Formula	Case	Functional	Remark	Result
slab model of the monoclinic HfO2 (011) surface (P21/c, free-standing, 8 cation layers)	at +1.5% biaxial strain, bare	HSE06 on r2SCAN+rVV10 geometries	not checked against measurements; the k-mesh can miss a band edge	ionisation potential averaged over the two faces 6.96 eV; Eea averaged over the two sides 1.69 eV; calculated band gap (counting any surface states) 5.27 eV
polar o-phase (Pca21) Hf0.5Zr0.5O2 (101) film with 8 layers of metal ions and vacuum on both sides	polar axis c, Hf and Zr in alternate planes, at +3% biaxial strain, with 1 × (OH⁻ added on the positive face and H⁺ added on the negative face) per 39 Å² cell	HSE06 on r2SCAN+rVV10 geometries	this method missed its lab check; sensitive to the arrangement of H; the k-mesh can miss a band edge	bulk-referenced ionization potential of the positively polarized surface 8.31 eV; ionization energy (IE) from the bulk VBM at the face with negative polarization charge 6.43 eV